First-principles data

[DFT-r2SCAN] monoclinic hafnium oxide (P2_1/c), nearest-neighbor Ti(Hf)–O(i) pair, charge 0, on the O site with 3 Hf at 2.04 to 2.14 Å, atom: O with 1 O at 1.49 Å and 2 Hf at 2.16 to 2.17 Å, part of the defect: QTAIM atomic charge of O in the ground state = -0.70 e
[PBEsol on rescaled r2SCAN geometries] additional H atom in a-Ta50N32O18, avg. over cells, w/o ZPE (remark: not checked against measurements; a learned potential made the glass): ΔE_sol per atom from H2(g) at the lowest-energy site = -0.65 eV
[DFT-r2SCAN] Ir (Fm-3m), free-standing 0.95 nm thick (110) film, 7 atomic layers, 300 K, current along [001] (remark: not checked against measurements): G_ball/W = 16.7 G₀/nm, Sharvin conductance per unit area = 1.36 ×10¹⁵ S/m², area-normalized ballistic conductance relative to bulk = 0.671, bulk-normalized conductivity (CRTA, same τ as bulk) = 0.351
[r2SCAN+rVV10] B-doped wurtzite GaN with B on 16.7% of cation sites, (0001)-oriented film at 0% epitaxial strain, biaxial, one Ga40B8N48 special quasirandom structure, uniform switching through the hexagonal layered (h-BN-type) phase: c-axis spontaneous polarization, half the polarization change on switching = 142.1 μC cm⁻², average relative displacement of anions and cations on polarization reversal = 1.233 Å, effective charge per anion over the polarization reversal path = -2.96 e
[RPA@PBEsol//r2SCAN+rVV10] SiH4 adsorbed on α-cristobalite SiO2(101) with 4.9 Si-CH3 per nm², coverage 0.61 per nm², intact (remark: not checked against measurements): E_ad (negative values indicate attraction to the surface) = -0.10 eV
[rev-vdW-DF2//r2SCAN+rVV10] clean Cu(111) surface, reaction HfCp(NMe2)3 → Hf(C5H5)(NMe2)2* + NMe2* (HfCp(NMe2)3 = (cyclopentadienyl)tris(dimethylamido)hafnium) at a full inhibitor layer of hexafluoroacetylacetone (enol) (bound by Hhfac → C5HO2F6* + ½ H2; 2.7 per nm²), less one molecule per cell,, simulation cell cross-section 1.48 nm² (remark: not checked against measurements; an unconfirmed saddle; the inhibitors move aside, over an unknown barrier): energy of the transition state with respect to the separated reactants = 0.63 eV, transition-state energy relative to the adsorbed state = 1.54 eV, E_TS(inhibited) − E_TS(uninhibited), each at its best site = 0.82 eV
[optB88-vdW//rev-vdW-DF2] the reaction CH3CCCCH3* → CH3CC* + CH3C* on Al-terminated RuAl(100) (remark: the same calculation in rev-vdW-DF2 missed its lab check; the saddle has no imaginary mode on a rigid slab): activation energy from the adsorbed reactant = 1.46 eV
[r2SCAN ΔSCF on r2SCAN+rVV10 geometries] clean Ru(0001) surface, surface Ru atom (bonded to 9 Ru, and to O of the adsorbate; level with the adsorbate-free surface's top heavy atom; one of 2 alike) beside intact adsorbed benzaldehyde, at a coverage of 0.99/nm² (remark: its lab check passed, but had no case like this): Ru 3d5/2 BE (vs. E_F, one-point calibration to experiment) = 279.68 eV, binding energy offset of the ruthenium 3d5/2 photoemission peak from the substrate's own peak = -0.32 eV, initial-state term of ΔE_B(Ru 3d5/2) relative to the substrate line = -0.24 eV, final-state relaxation term in BE(Ru 3d5/2) − BE(substrate Ru 3d5/2) = -0.08 eV
[ωB97M-V//ωB97X-D3(BJ)] the gas-phase silylation Ti(N(CH3)2)3Cp + SiH4 → Ti(N(CH3)2)2(SiH3)Cp + HN(CH3)2 (remark: not checked against measurements): ΔH‡(298 K) relative to separated reactants on the singlet surface = 123.1 kJ/mol
[DLPNO-CCSD(T)/CBS//B3LYP-D4 plus ωB97M-V/SMD solvation] aqueous-phase reaction of OH⁻ with SiH2F-SiH3 (Si cluster model) that breaks the Si-Si bond, extra explicit waters: 3, etchant: 1 M, mechanism: associative (remark: this method missed its lab check; the change with temperature is unreliable; rough, as its top isn't a saddle): log10(k_Eyring/s⁻¹) per bond at 80 °C with 1 mol/L etchant = 5.8
[BEEF-vdW on rev-vdW-DF2 geometries] bare α-Al2O3(0001), ordered monolayer of the thiol C6H5F9S (R-SH → RS* + H*, R = 1H,1H,2H,2H-perfluorohexyl, H* on a surface anion), 2.04 molecules per nm², 2 per cell (remark: not checked against measurements): average reaction energy per adsorbate (uncoated surface and gas as reference, negative = favourable) = -2.07 eV
[LAK on r2SCAN geometries] amorphous InGaZnO4 (cooled at 3 K/ps), O atom (bonded to 2 In and 2 Ga; 3.29 Å from the defect) at an O vacancy (charge 0; the missing O was bonded to 1 In, 1 Ga and 1 Zn; nearest metals Ga at 1.5 Å, Zn at 1.8 Å, In at 1.8 Å, In at 3.4 Å and Zn at 3.4 Å) (remark: such values missed their lab check; a learned potential made the glass; the sign means little, as η is near 1): ¹⁷O quadrupolar coupling constant C_Q = -2.60 MHz